DFT results

Within DFT-r2SCAN, Zr5Nb2 in I4/mmm, #139 is found to have an interband ε_2 at 3 eV of 16 and an interband ε_2 at 5 eV of 10. Within DFT-r2SCAN, CaPt2AlGe in P4/nmm, #129 is found to have an interband ε_2 at 0.5 eV of 88, an interband ε_2 at 0.75 eV of 53, an interband ε_2 at 1 eV of 30, an interband ε_2 at 1.25 eV of 21, an interband ε_2 at 1.5 eV of 16 and an interband ε_2 at 2 eV of 11. Within DFT-r2SCAN, Y3Mg3Pt2Ga in P-62m, #189 is found to have an interband ε_2 at 3 eV of 9.4 and an interband ε_2 at 5 eV of 6.6. Within DFT-r2SCAN, LaZrCu in Cmcm, #63 is found to have an interband ε_2 at 3 eV of 11 and an interband ε_2 at 5 eV of 7.4. Within DFT-r2SCAN, YPd4AuAl2 in I4/mmm, #139 is found to have an interband ε_2 at 0.5 eV of 39, an interband ε_2 at 0.75 eV of 34, an interband ε_2 at 1 eV of 28, an interband ε_2 at 1.25 eV of 27, an interband ε_2 at 1.5 eV of 30 and an interband ε_2 at 2 eV of 17. Within DFT-r2SCAN, NbNi4Au in F-43m, #216 is found to have an interband ε_2 at 3 eV of 18 and an interband ε_2 at 5 eV of 6.5. CaAg3Ge2 in Immm, #71 was studied in DFT-r2SCAN, where its interband ε_2 at 0.5 eV equals 75, its interband ε_2 at 0.75 eV equals 33, its interband ε_2 at 1 eV equals 18, its interband ε_2 at 1.25 eV equals 15, its interband ε_2 at 1.5 eV equals 11 and its interband ε_2 at 2 eV equals 13. La2Ir3AgGa4 in P-4m2, #115 was studied in DFT-r2SCAN, where its interband ε_2 at 3 eV equals 12 and its interband ε_2 at 5 eV equals 6.8. Sr3Zn4Al4 in I-43m, #217 was studied in DFT-r2SCAN, where its interband ε_2 at 0.5 eV equals 40, its interband ε_2 at 0.75 eV equals 46, its interband ε_2 at 1 eV equals 48, its interband ε_2 at 1.25 eV equals 26, its interband ε_2 at 1.5 eV equals 23 and its interband ε_2 at 2 eV equals 22. Ba3Al2Ge4 in C2/m, #12 was studied in DFT-r2SCAN, where its interband ε_2 at 3 eV equals 12 and its interband ε_2 at 5 eV equals 7.1. CaPtGeSi in Cmcm, #63 was studied in DFT-r2SCAN, where its interband ε_2 at 0.5 eV equals 42, its interband ε_2 at 0.75 eV equals 26, its interband ε_2 at 1 eV equals 21, its interband ε_2 at 1.25 eV equals 18, its interband ε_2 at 1.5 eV equals 12 and its interband ε_2 at 2 eV equals 8.3. Zr2Pd3Cu4 in C2/m, #12 was studied in DFT-r2SCAN, where its interband ε_2 at 0.5 eV equals 40, its interband ε_2 at 0.75 eV equals 34, its interband ε_2 at 1 eV equals 29, its interband ε_2 at 1.25 eV equals 22, its interband ε_2 at 1.5 eV equals 19 and its interband ε_2 at 2 eV equals 20. ZrRuAl3 in Pm-3m, #221 was studied in DFT-r2SCAN, where its interband ε_2 at 3 eV equals 15 and its interband ε_2 at 5 eV equals 11. Within DFT-r2SCAN, Ca3Rh4In4 in I-43m, #217 is found to have an interband ε_2 at 3 eV of 8.2 and an interband ε_2 at 5 eV of 4.6. La3Ir2Cu4 in C2/m, #12 was studied in DFT-r2SCAN, where its interband ε_2 at 3 eV equals 16 and its interband ε_2 at 5 eV equals 6.0. Within DFT-r2SCAN, Y3Ga2Al7 in Cmmm, #65 is found to have an interband ε_2 at 3 eV of 20 and an interband ε_2 at 5 eV of 6.6. Within DFT-r2SCAN, La2Ag3Au4 in Fmmm, #69 is found to have an interband ε_2 at 0.5 eV of 87, an interband ε_2 at 0.75 eV of 45, an interband ε_2 at 1 eV of 31, an interband ε_2 at 1.25 eV of 25, an interband ε_2 at 1.5 eV of 19 and an interband ε_2 at 2 eV of 13. BiSnSe in Cm, #8 was studied in r2SCAN+rVV10, where its interband ε_2 at 3 eV equals 20 and its interband ε_2 at 5 eV equals 5.5. Pt2FeAl in Pmmn, #59 was studied in DFT-r2SCAN, where its interband ε_2 at 0.5 eV equals 27, its interband ε_2 at 0.75 eV equals 43, its interband ε_2 at 1 eV equals 44, its interband ε_2 at 1.25 eV equals 40, its interband ε_2 at 1.5 eV equals 31 and its interband ε_2 at 2 eV equals 23. Within DFT-r2SCAN, MgRh3B in P63/mmc is found to have an interband ε_2 at 0.5 eV of 69, an interband ε_2 at 0.75 eV of 53, an interband ε_2 at 1 eV of 39, an interband ε_2 at 1.25 eV of 33, an interband ε_2 at 1.5 eV of 22 and an interband ε_2 at 2 eV of 31. Within DFT-r2SCAN, ScMg3Cu4 in P4/mmm, #123 is found to have an interband ε_2 at 3 eV of 9.3 and an interband ε_2 at 5 eV of 5.6. Within DFT-r2SCAN, LaIr3Si2 in Imma, #74 is found to have an interband ε_2 at 0.5 eV of 37, an interband ε_2 at 0.75 eV of 25, an interband ε_2 at 1 eV of 20, an interband ε_2 at 1.25 eV of 24, an interband ε_2 at 1.5 eV of 22 and an interband ε_2 at 2 eV of 18. Y4Pd12In in Im-3m, #229 was studied in DFT-r2SCAN, where its interband ε_2 at 3 eV equals 15 and its interband ε_2 at 5 eV equals 6.1. Within DFT-r2SCAN, YIrP in I4_1md, #109 is found to have an interband ε_2 at 0.5 eV of 46, an interband ε_2 at 0.75 eV of 19, an interband ε_2 at 1 eV of 24, an interband ε_2 at 1.25 eV of 20, an interband ε_2 at 1.5 eV of 19 and an interband ε_2 at 2 eV of 14.